Hf3Zr2C2N3 in R3m, Ta substituting for Zr (next to 6 N), 25% Ta by DFT-r2SCAN -> lattice constant a 3.241 Å, lattice constant c 39.57 Å, mean distance from the doped site to its 6 nearest neighbours 2.217 Å, change in volume per atom -1.370 %
RbNa4I5 in #12 by PBE0 -> theoretical widest gap near the Fermi level 5.299 eV, theoretical gap between filled and empty levels 5.299 eV